Calculated properties

When Mg2YPd4Al [R-3m] is calculated with r2SCAN meta-GGA, the volume is 16.9 Å³ per atom.